With HSE06, we obtain for Ni$_6$O$_7$ (space group P1, no. 1) (remark: the magnetic order is undecided) a max. atomic moment of 1.68 μ_B and a saturation magnetic polarisation J$_s$ of 0.19 T.
With r2SCAN, we obtain for HfCrSi (space group Pnma, no. 62) a max. atomic moment of 2.52 μ_B, a saturation magnetic polarisation J$_s$ of 0.00 T, a Fermi-level spin polarization magnitude of 0.00 % and an energy of the lowest non-ferromagnetic order relative to the ferromagnetic state of -218 meV per magnetic atom.
Calculations on Ba$_3$O (space group Cmme, no. 67) with r2SCAN (remark: the magnetic order is undecided) yield a max. atomic moment of 0.13 μ_B, a saturation magnetic polarisation J$_s$ of 0.02 T and a Fermi-level spin polarization magnitude of 41 %.
Calculations on Ce$_3$SbAs$_2$ (space group Immm, no. 71) with r²SCAN+rVV10 (remark: the magnetic order is undecided) yield a max. atomic moment of 0.97 μ_B, a saturation magnetic polarisation J$_s$ of 0.00 T, a Fermi-level spin polarization magnitude of 0.00 % and an energy of the lowest non-ferromagnetic order relative to the ferromagnetic state of -1 meV per magnetic atom.
Calculations on Ni$_5$ZrO$_4$(BO$_3$)$_2$ (space group Pnma, no. 62) with r²SCAN+U yield a max. atomic moment of 1.70 μ_B, a saturation magnetic polarisation J$_s$ of 0.00 T and an energy of the lowest non-ferromagnetic order relative to the ferromagnetic state of -16 meV per magnetic atom.
Calculations on trirutile-type lithium hexafluoromolybdate(IV) with r2SCAN (remark: the magnetic order is undecided) yield a max. atomic moment of 1.08 μ_B, a saturation magnetic polarisation J$_s$ of 0.23 T and an energy of the lowest non-ferromagnetic order relative to the ferromagnetic state of 0.0 meV per magnetic atom.
With r2SCAN, we obtain for GdZnSi (space group P$\bar{6}$m2, no. 187) (remark: the magnetic order is undecided) a max. atomic moment of 7.17 μ_B, a saturation magnetic polarisation J$_s$ of 1.43 T, a Fermi-level spin polarization magnitude of 16 % and an energy of the lowest non-ferromagnetic order relative to the ferromagnetic state of 4 meV per magnetic atom.
Calculations on Ca$_5$Bi$_3$ (space group P6$_3$/mcm, no. 193) with r²SCAN+rVV10 (remark: the magnetic order is undecided) yield a max. atomic moment of 0.07 μ_B, a saturation magnetic polarisation J$_s$ of 0.04 T and a Fermi-level spin polarization magnitude of 20 %.
With r2SCAN, we obtain for MnFe$_4$Ga (space group P3m1, no. 156) a max. atomic moment of 2.65 μ_B, a saturation magnetic polarisation J$_s$ of 2.00 T, a Fermi-level spin polarization magnitude of 4 % and an energy of the lowest non-ferromagnetic order relative to the ferromagnetic state of 40 meV per magnetic atom.
Calculations on Mn$_6$Sn$_2$CN (space group P4/mmm, no. 123) with r2SCAN yield a max. atomic moment of 3.34 μ_B, a saturation magnetic polarisation J$_s$ of 0.00 T, a Fermi-level spin polarization magnitude of 0.00 % and an energy of the lowest non-ferromagnetic order relative to the ferromagnetic state of -149 meV per magnetic atom.
With PBEsol, we obtain for DyCoSn (space group Pnma) (remark: 4f moments left out; the magnetic order is undecided) a max. atomic moment of 0.35 μ_B, a saturation magnetic polarisation J$_s$ of 0.00 T, a Fermi-level spin polarization magnitude of 0.00 % and an energy of the lowest non-ferromagnetic order relative to the ferromagnetic state of -2 meV per magnetic atom.
Calculations on Sc$_5$C (space group R$\bar{3}$m, no. 166) with r2SCAN (remark: the magnetic order is undecided) yield a max. atomic moment of 0.66 μ_B, a saturation magnetic polarisation J$_s$ of 0.21 T, a Fermi-level spin polarization magnitude of 6 % and an energy of the lowest non-ferromagnetic order relative to the ferromagnetic state of 2 meV per magnetic atom.
Calculations on Sr$_2$AgCoN$_2$ (space group Pmmm, no. 47) with r2SCAN yield a max. atomic moment of 1.41 μ_B, a saturation magnetic polarisation J$_s$ of 0.00 T and an energy of the lowest non-ferromagnetic order relative to the ferromagnetic state of -431 meV per magnetic atom.
With r2SCAN, we obtain for ZrSb (space group Cmcm, no. 63) (remark: the magnetic order is undecided) a max. atomic moment of 0.08 μ_B, a saturation magnetic polarisation J$_s$ of 0.03 T, a Fermi-level spin polarization magnitude of 28 % and an energy of the lowest non-ferromagnetic order relative to the ferromagnetic state of 0.0 meV per magnetic atom.
With r2SCAN, we obtain for VRh$_2$ (space group Cmcm, no. 63) a max. atomic moment of 0.87 μ_B, a saturation magnetic polarisation J$_s$ of 0.14 T, a Fermi-level spin polarization magnitude of 11 % and an energy of the lowest non-ferromagnetic order relative to the ferromagnetic state of 11 meV per magnetic atom.
Calculations on Cu$_2$NiSnO$_4$ (space group P2/m, no. 10) with r2SCAN yield a max. atomic moment of 1.63 μ_B, a saturation magnetic polarisation J$_s$ of 0.00 T and an energy of the lowest non-ferromagnetic order relative to the ferromagnetic state of -6 meV per magnetic atom.